## Mo monomer on Ru(0001)
transition-state theory on r2SCAN+rVV10 results
remark: this method missed its lab check on barriers
rate constant k_hop(25 °C) per path, easiest direction: 210 s⁻¹
rate constant k_hop(100 °C) per path, easiest direction: 23000 s⁻¹
rate constant k_hop(250 °C) per path, easiest direction: 4.9e+06 s⁻¹
rate constant k_hop(400 °C) per path, easiest direction: 9.5e+07 s⁻¹